Simulation summary

Ru₂Al in P-3m1
functional: PBEsol+DMFT
remark: not the ground state
largest persistent d-electron local moment in the paramagnet: 1.217 μ_B
maximum instantaneous local moment of a d shell: 1.890 μ_B

SrNiGe in P4/nmm
functional: PBEsol+DMFT
largest persistent d-electron local moment in the paramagnet: 0.093 μ_B
maximum instantaneous local moment of a d shell: 0.977 μ_B
ratio of the quasiparticle effective mass to the band mass: 1.195

Nb₂AuC in P6₃/mmc
functional: PBEsol+DMFT
largest persistent d-electron local moment in the paramagnet: 0.048 μ_B
maximum instantaneous local moment of a d shell: 1.695 μ_B
ratio of the quasiparticle effective mass to the band mass: 1.076

Sc2Co3Pt in R-3m
functional: PBEsol+DMFT
largest persistent d-electron local moment in the paramagnet: 0.455 μ_B
maximum instantaneous local moment of a d shell: 1.506 μ_B
ratio of the quasiparticle effective mass to the band mass: 1.649

Ti₅NbRh₂ in P-4m2
functional: PBEsol+DMFT
largest persistent d-electron local moment in the paramagnet: 0.213 μ_B
maximum instantaneous local moment of a d shell: 1.753 μ_B
ratio of the quasiparticle effective mass to the band mass: 1.195

AgMnO₂ in C2/m, +2% equibiaxial strain in (100)
functional: PBEsol+DMFT
remark: not the ground state
largest persistent d-electron local moment in the paramagnet: 3.907 μ_B
maximum instantaneous local moment of a d shell: 3.984 μ_B

Gd2MnFe2 in Immm, at 7.5 GPa
functional: PBEsol+DMFT
largest persistent d-electron local moment in the paramagnet: 0.554 μ_B
maximum instantaneous local moment of a d shell: 2.119 μ_B
ratio of the quasiparticle effective mass to the band mass: 1.632

NbVAu₂ in P4/mmm, +0.75% equibiaxial strain in (110)
functional: PBEsol+DMFT
largest persistent d-electron local moment in the paramagnet: 0.865 μ_B
maximum instantaneous local moment of a d shell: 2.114 μ_B
ratio of the quasiparticle effective mass to the band mass: 1.534

Mn₂Fe₄AlSn₅ in Immm
functional: PBEsol+DMFT
largest persistent d-electron local moment in the paramagnet: 2.858 μ_B
maximum instantaneous local moment of a d shell: 3.161 μ_B

MgCuO2 in Cmme, +3% uniaxial strain along [010]
functional: PBEsol+DMFT
largest persistent d-electron local moment in the paramagnet: 0.885 μ_B
maximum instantaneous local moment of a d shell: 0.946 μ_B

CsCo₂P₂ in I4/mmm, +1.6% strain along [001], no Poisson relaxation
functional: PBEsol+DMFT
largest persistent d-electron local moment in the paramagnet: 0.118 μ_B
maximum instantaneous local moment of a d shell: 1.399 μ_B
ratio of the quasiparticle effective mass to the band mass: 1.236

LuScCu4O8 in I-4
functional: PBEsol+DMFT
largest persistent d-electron local moment in the paramagnet: 0.328 μ_B
maximum instantaneous local moment of a d shell: 0.861 μ_B
ratio of the quasiparticle effective mass to the band mass: 2.046

FeB in P-6m2
functional: PBEsol+DMFT
largest persistent d-electron local moment in the paramagnet: 0.165 μ_B
maximum instantaneous local moment of a d shell: 1.639 μ_B
ratio of the quasiparticle effective mass to the band mass: 1.380

L12 Ni₃Mn in Pm-3m, in the Ni₃Pd lattice
functional: PBEsol+DMFT
largest persistent d-electron local moment in the paramagnet: 3.562 μ_B
maximum instantaneous local moment of a d shell: 3.717 μ_B

CoNi2Ga in P4/mmm
functional: PBEsol+DMFT
largest persistent d-electron local moment in the paramagnet: 1.163 μ_B
maximum instantaneous local moment of a d shell: 1.666 μ_B
ratio of the quasiparticle effective mass to the band mass: 3.041

CsCl-type TiCo, +2.25% [001]/[110] shear strain
functional: PBEsol+DMFT
largest persistent d-electron local moment in the paramagnet: 0.491 μ_B
maximum instantaneous local moment of a d shell: 1.626 μ_B
ratio of the quasiparticle effective mass to the band mass: 1.707

TiZrTa2Si2 in I4mm
functional: PBEsol+DMFT
largest persistent d-electron local moment in the paramagnet: 0.094 μ_B
maximum instantaneous local moment of a d shell: 1.614 μ_B
ratio of the quasiparticle effective mass to the band mass: 1.051

GeNb₂GaSb₂ in P-4m2
functional: PBEsol+DMFT
largest persistent d-electron local moment in the paramagnet: 0.093 μ_B
maximum instantaneous local moment of a d shell: 1.737 μ_B
ratio of the quasiparticle effective mass to the band mass: 1.095

Li₂TaNbSe₆ in R3
functional: PBEsol+DMFT
largest persistent d-electron local moment in the paramagnet: 0.045 μ_B
maximum instantaneous local moment of a d shell: 1.682 μ_B

CrRu2 in Cmmm, on the lattice of CrAu2
functional: PBEsol+DMFT
largest persistent d-electron local moment in the paramagnet: 4.372 μ_B
maximum instantaneous local moment of a d shell: 4.460 μ_B

YCuMnGe₂ in I-4m2, uniaxial strain ε = +0.75% along [110]
functional: PBEsol+DMFT
largest persistent d-electron local moment in the paramagnet: 3.121 μ_B
maximum instantaneous local moment of a d shell: 3.349 μ_B

TiTaSb in I4/mmm, +5.4% [001]/[110] shear strain
functional: PBEsol+DMFT
largest persistent d-electron local moment in the paramagnet: 0.234 μ_B
maximum instantaneous local moment of a d shell: 1.690 μ_B
ratio of the quasiparticle effective mass to the band mass: 1.223

MgMoPt₆ in P4/mmm
functional: PBEsol+DMFT
largest persistent d-electron local moment in the paramagnet: 0.293 μ_B
maximum instantaneous local moment of a d shell: 1.817 μ_B
ratio of the quasiparticle effective mass to the band mass: 1.088

Ir2RhAl3 in Cmmm, +1% biaxial strain in the (001) plane
functional: PBEsol+DMFT
largest persistent d-electron local moment in the paramagnet: 0.074 μ_B
maximum instantaneous local moment of a d shell: 1.120 μ_B
ratio of the quasiparticle effective mass to the band mass: 1.054